DFT results

* monoclinic (P21/c) HfO2 with La on 6.25% of the cation sites and compensating vacancies on 1.56% of the O sites, clamped to the polar phase's (001) plane at +2% biaxial strain, in its own lowest orientation, one quasi-random Hf30La2O63 cell: HSE06 on r2SCAN+rVV10 geometries (remark: not checked against measurements) top of the occupied states relative to that of the polar orthorhombic Pca2_1 film, anion-aligned 0.11 eV, CBO with respect to the polar Pca21 film, aligned at the anions 0.16 eV
* P21/c monoclinic phase of ZrO2 with N dopants at 3.12% of anion sites and charge-neutralizing O vacancies at 1.56% of sites, clamped to the polar phase's (001) plane at 0% biaxial strain, in its own lowest orientation, Zr32O61N2 cell: HSE06 on r2SCAN+rVV10 geometries (remark: not checked against measurements) top of the occupied states relative to that of the polar orthorhombic Pca2_1 film, anion-aligned -0.05 eV, CBO with respect to the polar Pca21 film, aligned at the anions 0.08 eV
* polar orthorhombic (Pca21) ZrO2 with uncompensated vacancies on 1.56% of the O sites, clamped to the polar phase's (001) plane at +2% biaxial strain, in its own lowest orientation, Zr32O63 cell: HSE06 on r2SCAN+rVV10 geometries (remark: not checked against measurements) top of the occupied states relative to that of the polar orthorhombic Pca2_1 film, anion-aligned -0.03 eV, CBO with respect to the polar Pca21 film, aligned at the anions -0.02 eV
* tetragonal (P42/nmc) HfO2:Sc with Sc at a cation-site fraction of 6.25% and compensating V_O at an O-site fraction of 1.56%, clamped to the polar phase's (111) plane at -1% biaxial strain, in its own lowest orientation, one quasi-random Hf30Sc2O63 cell: HSE06 on r2SCAN+rVV10 geometries (remark: not checked against measurements; the tetragonal cell is distorted, and is tetragonal only on average) top of the occupied states relative to that of the polar orthorhombic Pca2_1 film, anion-aligned -0.07 eV, CBO with respect to the polar Pca21 film, aligned at the anions 0.75 eV
* monoclinic ZrO2, space group P21/c, doped with scandium (12.5% of cation sites) and containing 3.12% compensating oxygen vacancies, clamped to the polar phase's (001) plane at +2% biaxial strain, in its own lowest orientation, one quasi-random Zr28Sc4O62 cell: HSE06 on r2SCAN+rVV10 geometries (remark: not checked against measurements; the polar phase is strongly distorted) top of the occupied states relative to that of the polar orthorhombic Pca2_1 film, anion-aligned 0.12 eV, CBO with respect to the polar Pca21 film, aligned at the anions -0.10 eV
* monoclinic Hf0.5Zr0.5O2, space group P21/c, doped with lanthanum (12.5% of cation sites) and containing 3.12% compensating oxygen vacancies, clamped to the polar phase's (001) plane at 0% biaxial strain, in its own lowest orientation, one quasi-random Hf14Zr14La4O62 cell: HSE06 on r2SCAN+rVV10 geometries (remark: not checked against measurements) top of the occupied states relative to that of the polar orthorhombic Pca2_1 film, anion-aligned -0.02 eV, CBO with respect to the polar Pca21 film, aligned at the anions -0.13 eV
* tetragonal (P42/nmc) HfO2:Gd with Gd at a cation-site fraction of 6.25% and compensating V_O at an O-site fraction of 1.56%, clamped to the polar phase's (001) plane at +1% biaxial strain, in its own lowest orientation, one quasi-random Hf30Gd2O63 cell: HSE06 on r2SCAN+rVV10 geometries (remark: not checked against measurements; the tetragonal cell is distorted, and is tetragonal only on average; 4f levels left out) top of the occupied states relative to that of the polar orthorhombic Pca2_1 film, anion-aligned 0.00 eV, CBO with respect to the polar Pca21 film, aligned at the anions 0.95 eV
* Zn:Hf0.5Zr0.5O2 in the antipolar Pbca phase, 3.12 cation% Zn, with compensating V_O on 1.56% of O sites, clamped to the polar phase's (111) plane at +2% biaxial strain, in its own lowest orientation, one quasi-random Zr16Hf15ZnO63 cell: HSE06 on r2SCAN+rVV10 geometries (remark: not checked against measurements) top of the occupied states relative to that of the polar orthorhombic Pca2_1 film, anion-aligned -0.07 eV, CBO with respect to the polar Pca21 film, aligned at the anions 0.03 eV
* monoclinic (P21/c) Hf0.5Zr0.5O2 with Ba on 3.12% of the cation sites and compensating vacancies on 1.56% of the O sites, clamped to the polar phase's (111) plane at +1% biaxial strain, in its own lowest orientation, one quasi-random Zr16Hf15BaO63 cell: HSE06 on r2SCAN+rVV10 geometries (remark: not checked against measurements) top of the occupied states relative to that of the polar orthorhombic Pca2_1 film, anion-aligned 0.00 eV, CBO with respect to the polar Pca21 film, aligned at the anions -0.04 eV